First-principles data

[r2SCAN meta-GGA] In4Al2As5Sb in P3m1, neutral Sb interstitial, 36-atom cell (remark: doubtful: the cell, or its vacuum, may be too small for this result): displacement d_max of the most displaced host atom = 2.081 Å
[r2SCAN meta-GGA] Sn2Si5CGe6 in P1, #1, neutral copper in an interstitial position, 28-atom simulation cell: displacement d_max of the most displaced host atom = 1.262 Å
[DFT (PBEsol)] rhombohedral ScF3 in R-3c, #167, neutral hydrogen in an interstitial position, 32-atom simulation cell: displacement d_max of the most displaced host atom = 0.048 Å
[r2SCAN meta-GGA] BaRhBiO6 in P312, #149, neutral interstitial bismuth, 27-atom simulation cell: displacement d_max of the most displaced host atom = 0.418 Å
[r2SCAN meta-GGA] TiV3C2P2 in P3m1, #156, neutral nitrogen in an interstitial position, 32-atom simulation cell: displacement d_max of the most displaced host atom = 0.281 Å
[r2SCAN meta-GGA] CuInGa4Se8 in P-42m, neutral Ga interstitial, 28-atom cell: displacement d_max of the most displaced host atom = 1.676 Å
[r2SCAN meta-GGA] Pb4SSeTe2 in Pm, #6, neutral lead vacancy (next to 1 S), 32-atom simulation cell: displacement d_max of the most displaced host atom = 0.496 Å
[r2SCAN meta-GGA] BaPd6Si4 in P-6m2, neutral Si interstitial, 33-atom cell: displacement d_max of the most displaced host atom = 1.284 Å
[r2SCAN meta-GGA] Ga3Al2N2As3 in Cm, #8, neutral gallium vacancy (site 3 of 3), 40-atom simulation cell: displacement d_max of the most displaced host atom = 0.989 Å
[r2SCAN meta-GGA] CaPt2AlSi in P4/nmm, #129, neutral carbon in an interstitial position, 30-atom simulation cell: displacement d_max of the most displaced host atom = 0.461 Å
[r2SCAN meta-GGA] Y6GeP2Se3 in P-1, #2, neutral interstitial selenium, 36-atom simulation cell: displacement d_max of the most displaced host atom = 0.346 Å
[r2SCAN meta-GGA] Ti4Cu3O12 in Im-3, #204, neutral interstitial oxygen, 38-atom simulation cell: displacement d_max of the most displaced host atom = 0.934 Å
[r2SCAN meta-GGA] GaAl3AsSb3 in Amm2, #38, neutral interstitial antimony, 32-atom simulation cell: displacement d_max of the most displaced host atom = 1.268 Å
[r2SCAN meta-GGA] CaPdO3 in Cmcm, #63, neutral oxygen vacancy (4-fold site), 30-atom simulation cell: displacement d_max of the most displaced host atom = 0.111 Å
[r2SCAN meta-GGA] Sr2Zn7Al in P-4m2, neutral Al interstitial, 30-atom cell: displacement d_max of the most displaced host atom = 2.936 Å
[r2SCAN meta-GGA] LuPtSn in P31m, #157, neutral platinum-on-tin antisite defect, 27-atom simulation cell: displacement d_max of the most displaced host atom = 0.188 Å
[r2SCAN meta-GGA] Ta3Mo in Immm, neutral Ta vacancy (site 2 of 2), 36-atom cell: displacement d_max of the most displaced host atom = 0.127 Å
[r2SCAN meta-GGA] Ta4Nb2C3 in P3m1, #156, neutral boron in an interstitial position, 36-atom simulation cell: displacement d_max of the most displaced host atom = 0.119 Å
[r2SCAN+rVV10] TaWSe4 in P-6m2, neutral F interstitial, 24-atom cell: displacement d_max of the most displaced host atom = 0.568 Å
[HSE06 hybrid DFT] SrInClBr2 in P21/m, #11, neutral chlorine vacancy, 30-atom simulation cell (remark: doubtful: the cell, or its vacuum, may be too small for this result): displacement d_max of the most displaced host atom = 3.158 Å
[r2SCAN meta-GGA] K3NiO2 in P42/mnm, neutral O interstitial, 24-atom cell: displacement d_max of the most displaced host atom = 0.335 Å
[r2SCAN meta-GGA] Ta2W2Mo3P7 in P3m1, #156, neutral interstitial tantalum, 56-atom simulation cell: displacement d_max of the most displaced host atom = 1.679 Å
[r2SCAN meta-GGA] ordered Ge0.125Si0.875 in Pmn21, #31, neutral interstitial silicon, 32-atom simulation cell: displacement d_max of the most displaced host atom = 1.371 Å
[r2SCAN meta-GGA] Sc6Sb2As3Te in C2/m, #12, neutral interstitial scandium, 36-atom simulation cell: displacement d_max of the most displaced host atom = 0.395 Å
[r2SCAN meta-GGA] Zr3Ti2Pt3 in P63/mcm, #193, neutral interstitial zirconium, 32-atom simulation cell: displacement d_max of the most displaced host atom = 2.984 Å
[r2SCAN meta-GGA] TiCoAl in I4mm, #107, neutral cobalt vacancy, 27-atom simulation cell: displacement d_max of the most displaced host atom = 0.115 Å
[r2SCAN meta-GGA] Ir2NiCu2Al3 in Cmm2, #35, neutral nitrogen in an interstitial position, 32-atom simulation cell: displacement d_max of the most displaced host atom = 0.206 Å
[HSE06 hybrid DFT] Y2NiF8 in C2/m, #12, neutral xenon in an interstitial position, 33-atom simulation cell: displacement d_max of the most displaced host atom = 2.346 Å
[HSE06 hybrid DFT] InAl2BN4 in P-42m, #111, neutral nitrogen vacancy, 32-atom simulation cell: displacement d_max of the most displaced host atom = 0.429 Å
[r2SCAN meta-GGA] LaGa2Ge2 in P-3m1, #164, neutral interstitial germanium, 30-atom simulation cell: displacement d_max of the most displaced host atom = 2.646 Å
[r2SCAN meta-GGA] Ga2SiTe in I-42d, #122, neutral gallium vacancy, 64-atom simulation cell: displacement d_max of the most displaced host atom = 0.736 Å
[DFT (PBEsol)] Sr4RuGaO8 in Cmmm, #65, neutral interstitial gallium, 28-atom simulation cell (remark: not the ground state): displacement d_max of the most displaced host atom = 0.406 Å